Compound & System & Method & Remark & Cl-H bond length within the adsorbate [Å] \\
\hline
HCl* on Al3Ta(110) (Al-terminated) with 9.3 C per nm² pre-adsorbed & in-plane cell area 1.4 nm² & rev-vdW-DF2 & the surface itself rearranges; an adsorbed state may be short-lived; the layer has a lower arrangement that the search missed; the search may have missed a lower arrangement of the layer; may include a further rebuilding of the surface & 1.36 \\
HCl adsorbed on Si-terminated IrSi(011) (axes b < a < c) precovered with 5.1 OH per nm² & in-plane cell area 1.57 nm² & rev-vdW-DF2 & - & 1.35 \\